Simulation summary

Q: What does harmonic transition-state theory on rev-vdW-DF2 give for N2H4* dissociation to 2 NH2* on Mo(110) pre-covered with 6.2 Br atoms/nm² (1.12 nm² cell) (remark: this method missed its lab check on clean surfaces' barriers; any barrier to entering the layer is left out)?
A: The log₁₀ of the reaction probability per gas-surface collision at 300 °C, without blocking by the layer is 0.0.

Task: estimate the harmonic transition-state theory on rev-vdW-DF2 result for the reaction Ru(CH2CHCHCH2)(PhEt)* → Ru(CH2CHCHCH2)* + PhEt* on Ru(0001) precovered with 3.8 NH per nm² (1.59 nm² cell, PhEt: ethylbenzene) (remark: this method missed its lab check on clean surfaces' barriers; may be too fast, as any rise to the separated fragments isn't counted).
Answer: log₁₀ of the reaction probability per gas-surface collision at 300 °C, without blocking by the layer 0.0